Computed values

compound, symmetry, method, result, measured
FeGeSi30, P1, DFT (r2SCAN), theoretical density 2.51 g/cm³; ΔE vs. competing phases 107 meV/atom; E_coh per atom 4.56 eV/atom, -
NaSrCaGeN3, C2/m, DFT (r2SCAN), theoretical density 4.13 g/cm³; ΔE vs. competing phases -1 meV/atom; E_coh per atom 4.02 eV/atom, -
CuCdPt2O6, Cmmm, r²SCAN+U, theoretical density 9.61 g/cm³; ΔE vs. competing phases -23 meV/atom, -
Ag3HgNbO4, P1, DFT (r2SCAN), theoretical density 7.75 g/cm³; E_coh per atom 4.21 eV/atom, -
LaYTe4S2, Amm2, r²SCAN+rVV10, theoretical density 6.01 g/cm³; ΔE vs. competing phases 66 meV/atom; E_coh per atom 4.48 eV/atom; DOS at the Fermi level 0.15 per eV per atom, -
Pt2Se3S, P-3m1, HSE06+D3, theoretical density 9.78 g/cm³; ΔE vs. competing phases 12 meV/atom, -
nisbite (NiSb2), -, DFT (r2SCAN), theoretical density 7.92 g/cm³; ΔE vs. competing phases -22 meV/atom; E_coh per atom 3.44 eV/atom; DOS at the Fermi level 0.42 per eV per atom, "density = 8 g/cm³ (nisbite, calculated from X-ray cell)"
Rb2CaSnTe4, I-42m, r²SCAN+rVV10, theoretical density 4.67 g/cm³; ΔE vs. competing phases 29 meV/atom; E_coh per atom 3.26 eV/atom, -
Li6MoO6, R-3, DFT (r2SCAN), theoretical density 3.21 g/cm³; ΔE vs. competing phases 13 meV/atom; E_coh per atom 4.68 eV/atom, -
Tl3InTe4, I-42m, r²SCAN+rVV10, theoretical density 7.81 g/cm³; ΔE vs. competing phases 8 meV/atom; E_coh per atom 2.83 eV/atom, -
MoBS, P-3m1, DFT (r2SCAN), theoretical density 5.56 g/cm³; E_coh per atom 5.52 eV/atom; DOS at the Fermi level 0.231 per eV per atom, -
V2Mo6MnFe, R3m, DFT (r2SCAN), theoretical density 8.93 g/cm³; ΔE vs. competing phases 110 meV/atom; E_coh per atom 5.09 eV/atom; DOS at the Fermi level 0.54 per eV per atom, -
LiTiPtGa, P63mc, hybrid DFT (HSE06), theoretical density 8.62 g/cm³; ΔE vs. competing phases 252 meV/atom, -
LiTlMg6O8, Fm-3m, DFT (r2SCAN), theoretical density 5.10 g/cm³; ΔE vs. competing phases 75 meV/atom; E_coh per atom 4.77 eV/atom, -
perovskite YFeO3, -, r²SCAN+U, theoretical density 5.67 g/cm³; ΔE vs. competing phases -12 meV/atom, "density = 5.667 g/cm³ (perovskite, from unit-cell volume)"
Cs4PbSnGe2, I-4, DFT (r2SCAN), theoretical density 4.75 g/cm³; ΔE vs. competing phases 20 meV/atom; E_coh per atom 2.41 eV/atom, -
orthorhombic BeSiN2, -, r²SCAN+rVV10, theoretical density 3.25 g/cm³; ΔE vs. competing phases -150 meV/atom; E_coh per atom 6.03 eV/atom, "density = 3.24 g/cm³ (298 K, X-ray)"
rock-salt InSe, Fm-3m, DFT (r2SCAN), theoretical density 6.39 g/cm³; ΔE vs. competing phases 133 meV/atom; E_coh per atom 3.01 eV/atom; DOS at the Fermi level 0.51 per eV per atom, "InSe (rhombohedral, R3m): density = 5.53 g/cm³"
GeNbCl5F3, P-1, r²SCAN+rVV10, theoretical density 2.78 g/cm³; ΔE vs. competing phases 34 meV/atom; E_coh per atom 3.97 eV/atom, -
MnB4, Immm, DFT (r2SCAN), theoretical density 4.48 g/cm³; ΔE vs. competing phases 12 meV/atom; E_coh per atom 5.82 eV/atom; DOS at the Fermi level 0.06 per eV per atom, MnB4 (monoclinic): density = 4.45 g/cm³ (theoretical density)
CaTiO3, R3c, DFT (r2SCAN), theoretical density 3.98 g/cm³; ΔE vs. competing phases 10 meV/atom; E_coh per atom 6.50 eV/atom, "CaTiO3 (perovskite, Pnma): density = 4 g/cm³ (specific gravity)"
Cs2(NO3)Br, Pnma, r²SCAN+rVV10, theoretical density 3.94 g/cm³; ΔE vs. competing phases 27 meV/atom; E_coh per atom 3.72 eV/atom, -
KCaH3, Pnma, DFT (r2SCAN), theoretical density 1.56 g/cm³; ΔE vs. competing phases 34 meV/atom; E_coh per atom 2.47 eV/atom, -
ScRu4B4, I41/acd, DFT (r2SCAN), theoretical density 8.13 g/cm³; ΔE vs. competing phases 61 meV/atom; E_coh per atom 6.50 eV/atom; DOS at the Fermi level 0.80 per eV per atom, -
Na2BaW2O8, R-3, DFT (r2SCAN), theoretical density 5.71 g/cm³; ΔE vs. competing phases 56 meV/atom; E_coh per atom 5.83 eV/atom, -
NdAu2Al2, P4/nmm, DFT (r2SCAN), theoretical density 9.76 g/cm³; ΔE vs. competing phases -56 meV/atom; DOS at the Fermi level 0.50 per eV per atom, -
FeIr5, Cmmm, DFT (r2SCAN), theoretical density 20.22 g/cm³; ΔE vs. competing phases 22 meV/atom; E_coh per atom 6.78 eV/atom; DOS at the Fermi level 0.77 per eV per atom, -
WIrGa, F-43m, DFT (r2SCAN), theoretical density 14.39 g/cm³; ΔE vs. competing phases 102 meV/atom; E_coh per atom 6.23 eV/atom, -
HgZnBe2S4, I-42m, DFT (r2SCAN), theoretical density 4.71 g/cm³; ΔE vs. competing phases 76 meV/atom; E_coh per atom 3.50 eV/atom, -
BeB2N2, P3m1, DFT (r2SCAN), theoretical density 3.01 g/cm³; ΔE vs. competing phases 491 meV/atom; E_coh per atom 5.81 eV/atom, -
AgI, F-43m, r²SCAN+rVV10, theoretical density 5.63 g/cm³; ΔE vs. competing phases 22 meV/atom; E_coh per atom 2.56 eV/atom, "density = 5.69 g/cm³ (miersite, cubic, 298 K, X-ray cell volume); AgI (phase not stated): cohesive energy = 109 kcal/mol, or 2.36 eV per atom"
LiMgPt, Cmcm, DFT (PBEsol), theoretical density 8.28 g/cm³; DOS at the Fermi level 0.28 per eV per atom, -